formula	space group	case	method	remark	result
CuPt-ordered Ga0.5Al0.5As(11-20)	-	10.1 Å film	HSE06@PBE	-	calculated lowest direct band-gap energy E_dir 1.767 eV
Ti2CO(11-20)	R-3m	9.0 Å film	DFT (LDA)	-	workfunction 3.4 eV
HfTaSi(010)	Ima2	9.5 Å film	DFT-r2SCAN	-	density of states within about 0.2 eV of the Fermi energy 0.793 states/eV per atom
ordered MgSn0.5Si0.5N2	I-4	-	MACE-MPA-0 (machine-learned potential)	-	formation energy -0.8 eV per atom
ordered Ge0.5Si0.5O2(100)	C2/m	8.7 Å film	DFT-r2SCAN	-	calculated bandgap 1.0 eV
ordered InTe0.5Se0.5	C2/m	-	revTPSS	doubtful: it includes the strain energy of another functional's geometry	formation energy -0.4 eV per atom
AlBN2	Cm	(010) surface, 6.7 Å film	DFT-PBEsol	-	EA 2.8 eV
Ni4SiGeO8	F-43m	-	DFT-PBE	-	formation energy -1.3 eV per atom
SnZnS2	R-3m	S-site As (next to 3 Zn), 1 in 16	rev-vdW-DF2	-	lattice constant a 3.889 Å; lattice parameter c 44.22 Å; ⟨d⟩ from the doped site to its 3 NNs 2.370 Å; lattice volume change on a per-atom basis -3.164 %
Ga2AlAs2Sb	I-4m2	-	DFT-PBE	without LO-TO splitting	highest optical phonon frequency at Γ 345 cm⁻¹
perovskite YCrO3(100)	-	11.2 Å film	MACE-MPA-0 (machine-learned potential)	not the ground state	γ_surf 1.4 J m⁻²
MgIn2S4	Fd-3m	-	DFT-r2SCAN	-	orientationally averaged electronic relative permittivity εr,∞ 5.644